Computed values

Meep, on r²SCAN+rVV10 with the gap of HSE06 predicts that PtGeS (Pca21) has an ER of the wire-grid polarizer (WGP) at 193 nm of 24.0 dB and a pass-axis transmittance of the wire grid at 193 nm of 30 %.

Meep, on r²SCAN predicts that Pd<sub>12</sub>Pr<sub>2</sub>As<sub>7</sub> (#147) has an ER of the wire-grid polarizer (WGP) at 193 nm of 22.9 dB and a pass-axis transmittance of the wire grid at 193 nm of 28 %.

Meep, on r²SCAN+rVV10 gives MgSnSb2 (I-42d) (gap: own, wavelength: 193, period: 100, width: 30, height: 150) an ER of the wire-grid polarizer (WGP) at 193 nm of 11.5 dB and a pass-axis transmittance of the wire grid at 193 nm of 28 %.

Meep, on r²SCAN+U with the gap of HSE06 predicts that jarosite-type NaV<sub>3</sub>S<sub>2</sub>O<sub>14</sub>H<sub>6</sub> has an ER of the wire-grid polarizer (WGP) at 193 nm of 4.0 dB and a pass-axis transmittance of the wire grid at 193 nm of 72 %.

Meep, on r²SCAN+rVV10 gives Sc3SbTe2 (R-3m) an ER of the wire-grid polarizer (WGP) at 193 nm of 22.6 dB and a pass-axis transmittance of the wire grid at 193 nm of 29 %.

Meep, on r²SCAN predicts that Ba3AgCd2In (Cmcm) has an ER of the wire-grid polarizer (WGP) at 193 nm of 1.2 dB and a pass-axis transmittance of the wire grid at 193 nm of 15 %.

Meep, on r²SCAN predicts that RuCoGd (#74) has an ER of the wire-grid polarizer (WGP) at 193 nm of 14.7 dB and a pass-axis transmittance of the wire grid at 193 nm of 28 %.

Meep, on r²SCAN+rVV10 with the gap of HSE06 predicts that PrNaTe<sub>2</sub> (#227) has an ER of the wire-grid polarizer (WGP) at 193 nm of 20.9 dB and a pass-axis transmittance of the wire grid at 193 nm of 29 %.

Meep, on r²SCAN gives ScRu3Al2 (Cmmm) an ER of the wire-grid polarizer (WGP) at 193 nm of 20.9 dB and a pass-axis transmittance of the wire grid at 193 nm of 30 %.

Meep, on r²SCAN gives Cr<sub>5</sub>S<sub>8</sub> (#12) an ER of the wire-grid polarizer (WGP) at 193 nm of 16.6 dB and a pass-axis transmittance of the wire grid at 193 nm of 26 %.

Meep, on r²SCAN with the gap of HSE06 predicts that Ca2AgO3 (C2/m) has an ER of the wire-grid polarizer (WGP) at 193 nm of 9.0 dB and a pass-axis transmittance of the wire grid at 193 nm of 56 %.

Meep, on r²SCAN with the gap of HSE06 gives orthorhombic TiCaO<sub>3</sub> an ER of the wire-grid polarizer (WGP) at 193 nm of 21.0 dB and a pass-axis transmittance of the wire grid at 193 nm of 27 %.

Meep, on r²SCAN with the gap of HSE06 gives Mg<sub>2</sub>TiO<sub>5</sub>B (#55) an ER of the wire-grid polarizer (WGP) at 193 nm of 0.3 dB and a pass-axis transmittance of the wire grid at 193 nm of 94 %.

Meep, on r²SCAN with the gap of HSE06 predicts that GeSiS<sub>3</sub> (#14) (gap: HSE06, wavelength: 193, period: 100, width: 30, height: 270) has an ER of the wire-grid polarizer (WGP) at 193 nm of 54.5 dB and a pass-axis transmittance of the wire grid at 193 nm of 9 %.

Meep, on r²SCAN+U+rVV10 with the gap of HSE06 predicts that Ba<sub>2</sub>S<sub>3</sub> (#109) has an ER of the wire-grid polarizer (WGP) at 193 nm of 37.0 dB and a pass-axis transmittance of the wire grid at 193 nm of 20 %.

Meep, on r²SCAN gives Ag2ZnGa (Imm2) an ER of the wire-grid polarizer (WGP) at 193 nm of 6.8 dB and a pass-axis transmittance of the wire grid at 193 nm of 21 %.

Meep, on r²SCAN gives GaZnMn<sub>2</sub> (#123) an ER of the wire-grid polarizer (WGP) at 193 nm of 17.0 dB and a pass-axis transmittance of the wire grid at 193 nm of 30 %.

Meep, on r²SCAN+U with the gap of HSE06 gives Mg2V3O8 (C2/m) an ER of the wire-grid polarizer (WGP) at 193 nm of 26.1 dB and a pass-axis transmittance of the wire grid at 193 nm of 33 %.

Meep, on r²SCAN+rVV10 gives Ti3Zn2O (P4132) an ER of the wire-grid polarizer (WGP) at 193 nm of 13.1 dB and a pass-axis transmittance of the wire grid at 193 nm of 26 %.

Meep, on r²SCAN+rVV10 gives Y<sub>3</sub>Sb<sub>2</sub>Te (#71) an ER of the wire-grid polarizer (WGP) at 193 nm of 21.3 dB and a pass-axis transmittance of the wire grid at 193 nm of 29 %.

Meep, on r²SCAN predicts that C15 Al<sub>2</sub>Tb has an ER of the wire-grid polarizer (WGP) at 193 nm of 10.8 dB and a pass-axis transmittance of the wire grid at 193 nm of 30 %.

Meep, on r²SCAN with the gap of HSE06 predicts that BaCrF7 (P21/c) has an ER of the wire-grid polarizer (WGP) at 193 nm of 5.2 dB and a pass-axis transmittance of the wire grid at 193 nm of 53 %.

Meep, on r²SCAN with the gap of HSE06 gives zinc-blende BSb (gap: HSE06, wavelength: 193, period: 100, width: 30, height: 150) an ER of the wire-grid polarizer (WGP) at 193 nm of 25.1 dB and a pass-axis transmittance of the wire grid at 193 nm of 40 %.

Meep, on r²SCAN with the gap of HSE06 predicts that BeZnSi<sub>2</sub>N<sub>4</sub> (#4) has an ER of the wire-grid polarizer (WGP) at 193 nm of 2.2 dB and a pass-axis transmittance of the wire grid at 193 nm of 80 %.